r2SCAN predicts that Au2 Ge3 Sr2 in #63 has a volume of 23.0 Å3/atom.
r2SCAN+U gives RaW(PO4)2 in C2/m a volume of 14.7 Å3/atom.
r2SCAN predicts that Cl1 H3 Pu2 in #164 has a magnitude of the Pu spin magnetic moment with spin-orbit coupling of 4.49 Bohr magnetons.
r2SCAN predicts that Bi1 In1 Pd5 in #123 has a real dielectric function ε$_{1}$(633 nm) of -14 and an imaginary permittivity ε″ at 633 nm of 22.